formula; symmetry; system; functional; remark; result
tetragonal Ni₃AuZn₂; P4/mmm, #123; -; DFT-PBEsol; -; "density of states within about 0.2 eV of the Fermi level 0.427 states/eV per atom; shear modulus (Hill average) 49.00 GPa; Young's modulus (Hill average) 134.8 GPa; elastic constant C11 216.2 GPa; elastic constant C12 151.0 GPa; elastic constant C13 175.9 GPa"
Pt2Te; P63/mmc; -; DFT-HSE06; -; density of states within about 0.2 eV of the Fermi level 0.397 states/eV per atom
tetragonal La₄Sc; I4/mmm, #139; -; DFT-HSE06; -; density of states within about 0.2 eV of the Fermi level 1.059 states/eV per atom
tetragonal AuCu₂SiS₄; I4̄2m, #121; (100)-oriented surface, t_film = 13.4 Å; DFT-PBEsol; -; density of states within about 0.2 eV of the Fermi level 0.630 states/eV per atom
tetragonal HfTiMnRh; P4mm, #99; (110)-oriented surface, t_film = 10.9 Å; vdW-DF2; -; "density of states within about 0.2 eV of the Fermi level 0.768 states/eV per atom; spin polarisation near the Fermi level -30.75 %; largest spin moment on one atom 2.032 μB"
CaMg5Cu2; Immm; (010) surface, 12.3 Å film; DFT-PBEsol; doubtful; density of states within about 0.2 eV of the Fermi level 0.594 states/eV per atom
AuCu3-type TbTl₃; -; (111)-oriented surface, t_film = 5.4 Å; DFT-r2SCAN; "not the ground state; doubtful: the average over energy may be far from the value at the Fermi level itself, and can even change the other way"; density of states within about 0.2 eV of the Fermi level 1.513 states/eV per atom
tetragonal NpCuPO; P4/nmm, #129; -; DFT-HSE06; -; "density of states within about 0.2 eV of the Fermi level 0.094 states/eV per atom; spin polarisation near the Fermi level 75.31 %; largest spin moment on one atom 2.667 μB"
Mo3Co3Al2; R32; -; DFT-PBEsol; -; "density of states within about 0.2 eV of the Fermi level 0.855 states/eV per atom; shear modulus (Hill average) 60.08 GPa; Young's modulus (Hill average) 165.0 GPa; elastic constant C11 298.8 GPa; elastic constant C12 198.0 GPa; elastic constant C13 156.4 GPa"
tetragonal Pt₄Pd₄Zn; I4/mmm, #139; (110)-oriented surface, t_film = 5.8 Å; DFT-PBEsol; -; density of states within about 0.2 eV of the Fermi level 1.361 states/eV per atom
tetragonal Ti₂Co₂Cu; P4/mbm, #127; (100)-oriented surface, t_film = 6.7 Å; r2SCAN+rVV10; -; density of states within about 0.2 eV of the Fermi level 1.001 states/eV per atom
monoclinic Bi₃Te₂Se₂; C2/m, #12; (001)-oriented surface, t_film = 14.8 Å; DFT-PBEsol; -; density of states within about 0.2 eV of the Fermi level 0.433 states/eV per atom
MgScIr₂Ga₂; -; slab model of the (112̄0) surface, thickness ~9 Å, Al replacing the outermost Ga atoms; HISS; doubtful; density of states within about 0.2 eV of the Fermi level 0.291 states/eV per atom
orthorhombic ditantalum silicide (Ta₂Si); Pnma, #62; (100)-oriented surface, t_film = 16.8 Å; DFT-HSE06; -; density of states within about 0.2 eV of the Fermi level 0.388 states/eV per atom
tetragonal PdAu₄Ag₃; I4/mmm, #139; (100)-oriented surface, t_film = 6.1 Å; DFT-r2SCAN; -; density of states within about 0.2 eV of the Fermi level 0.295 states/eV per atom
CoNi2B; Cmcm; -; DFT-PBEsol; -; "density of states within about 0.2 eV of the Fermi level 1.117 states/eV per atom; spin polarisation near the Fermi level -51.71 %; shear modulus (Hill average) 80.69 GPa; Young's modulus (Hill average) 218.4 GPa; largest spin moment on one atom 1.093 μB; Poisson's ratio (Hill average) 0.353"
tetragonal Ru₂RhPt; P4mm, #99; -; WC; -; "density of states within about 0.2 eV of the Fermi level 1.112 states/eV per atom; mean Fermi velocity 4.763 10⁵ m/s"
trigonal Hf₂Zr₃N₄; P3̄m1, #164; (101̄1)-oriented surface, t_film = 10.9 Å; DFT (LDA); -; density of states within about 0.2 eV of the Fermi level 0.456 states/eV per atom
rhombohedral Sc₂AsSe; R3̄m, #166; (112̄0)-oriented surface, t_film = 9.5 Å; DFT-r2SCAN; -; density of states within about 0.2 eV of the Fermi level 0.487 states/eV per atom
orthorhombic SrZn; Pnma, #62; (001)-oriented surface, t_film = 15.5 Å; WC; -; density of states within about 0.2 eV of the Fermi level 0.887 states/eV per atom
tetragonal Rh₄Co; I4/m, #87; (110)-oriented surface, t_film = 8.3 Å; DFT-r2SCAN; -; "density of states within about 0.2 eV of the Fermi level 1.387 states/eV per atom; spin polarisation near the Fermi level -12.17 %; largest spin moment on one atom 2.296 μB"
hexagonal platinum ditelluride (PtTe₂); P6₃mc, #186; -; HISS+SOC; -; density of states within about 0.2 eV of the Fermi level 0.262 states/eV per atom
trigonal MgLaNi₂P₂; P3̄m1, #164; (112̄0)-oriented surface, t_film = 4.0 Å; DFT-HSE06; -; density of states within about 0.2 eV of the Fermi level 0.292 states/eV per atom
trigonal Pt₂Ag; P3̄m1, #164; -; r2SCAN+SOC; -; "density of states within about 0.2 eV of the Fermi level 0.870 states/eV per atom; mean Fermi velocity 4.608 10⁵ m/s"